bare Ir(111) surface, gain peak (mostly the umbrella of CH3 bonded to Pt) in the infrared difference spectrum (after less before, reacting groups only, field normal to the surface, 20 cm-1 line width) of the step Pt(MeCp)Me3 → Pt(MeCp)Me2* + Me*, 1.0 nm² cell | r2SCAN+rVV10 (remark: such values missed their lab check in r2SCAN+rVV10; other bonds also changed, which the equation doesn't show; the product may have lower forms) | harmonic vibrational frequency 1215 cm-1
bare Al(111), band of the antisymmetric N-C stretch of CH3 bonded to N (mixed with the rock of CH3 bonded to N; the lower in wavenumber of 2 such; one mode per cell) at the reacting site before the step SiMe3* → SiMe2* + Me* (earlier: SiMe3(NMe2) dissociates at its bond to NMe2), 1.1 nm² cell | PBEsol (remark: such values missed their lab check in r2SCAN+rVV10) | harmonic vibrational frequency 1011 cm-1
hydroxylated h-La₂O₃(0001) (10.0 OH nm⁻²), band of the O-H stretch of hydrogen-bonded OH bonded to Hf and two La (one mode per cell) at the reacting site before the step O-H* + O-HfCl3* → (O)2HfCl2* + HCl (earlier: HfCl4 binds at O-H and loses Cl as HCl), 1.2 nm² cell | PBEsol (remark: such values missed their lab check in r2SCAN+rVV10; one of several forms of this termination) | harmonic vibrational frequency 3056 cm-1
bare Mo(110) surface, band of the rock of CH3 bonded to C (mixed with the twist of CH2 bonded to C and Zn; the highest in wavenumber of 5 such; one mode per cell) at the reacting site after the step ZnEt2 → ZnEt* + Et*, 1.1 nm² cell | PBEsol (remark: such values missed their lab check in r2SCAN+rVV10; the product may have lower forms) | harmonic vibrational frequency 1184 cm-1
silicon (001) (clean, 2x1 reconstruction), band of the scissor of BH2 bonded to C and Si (one mode per cell) at the reacting site after the step BH3(g) → BH2* + H* (at the two atoms of one dimer (bare Si and bare C)), 2.4 nm² cell | r2SCAN+rVV10 (remark: the product may have lower forms) | harmonic vibrational frequency 1211 cm-1 | harmonic vibrational frequency upon H-to-D isotopic substitution 862 cm-1
2H-tungsten disulfide, N dopant on a S site next to a S monovacancy, 2H polytype, at the measured lattice, charge +1, C3v symmetry, local vibrational mode: the highest of 2, 2-fold degenerate | r2SCAN | harmonic frequency 745 cm-1 | ω_harm (reduced displacement set for functional comparison) 747 cm-1 | harmonic vibrational frequency with the defect's ¹⁴N replaced by ¹⁵N 721 cm-1
cubic gallium phosphide, Be dopant on a Ga site, charge -1, Td symmetry, local vibrational mode: the 3rd highest of 3, mostly of atoms other than the defect's Be, 3-fold degenerate, in a phonon gap | PBEsol at r2SCAN's lattice (remark: its lab check passed, but had no case like this) | ω_harm (64-site cell, 1 k-point) 278 cm-1
α-cristobalite SiO2(101) with 4.9 single silanols per nm², band of the O-H stretch of weakly hydrogen-bonded OH bonded to Si (the higher in wavenumber of 2 such; 2 modes per cell) at the reacting site after the step O-H* + HfCp2Me2 → O-Hf(C5H5)2Me* + CH4, 1.6 nm² cell | rev-vdW-DF2 (remark: such values missed their lab check in r2SCAN+rVV10; the product may have lower forms) | harmonic freq. (intensity-weighted avg.) 3577 cm-1
rutile tin dioxide, In dopant on a Sn site next to a N dopant on an O site, charge +3, C1 symmetry, local vibrational mode: the 2nd highest of 2 found about its light atoms, an asymmetric O-N-O stretch | HSE06 at r2SCAN's lattice (remark: its lab check passed, but had no case like this) | harmonic frequency 966 cm-1
bare W(110) surface, band of the symmetric Ru-C stretch of CH bonded to two C and Ru (mixed with the symmetric W-Ru stretch of Ru bonded to five C and four W; one mode per cell) at the reacting site after the step RuCp2 → Ru(C5H5)* + C5H5*, 1.1 nm² cell | rev-vdW-DF2 (remark: such values missed their lab check in r2SCAN+rVV10; the product may have lower forms) | harmonic vibrational frequency 306 cm-1
germanium (001) (clean, 2x1 reconstruction), band of the twist of BH2 bonded to two Ge (one mode per cell) at the reacting site after the step BH3(g) → BH2* + H* (at the two atoms of one dimer (bare Ge and bare Ge)), 2.6 nm² cell | rev-vdW-DF2 (remark: other bonds also changed, which the equation doesn't show; the product may have lower forms) | harmonic vibrational frequency 655 cm-1
bare Rh(111), band of the symmetric Rh-C stretch of CH bonded to two C and Rh (mixed with the skeletal bend at CH bonded to two C and Rh; 2 modes per cell) at the reacting site after the step RuCp2 → Ru(C5H5)* + C5H5*, 1.0 nm² cell | PBEsol (remark: such values missed their lab check in r2SCAN+rVV10; the product may have lower forms) | harmonic freq. (intensity-weighted avg.) 384 cm-1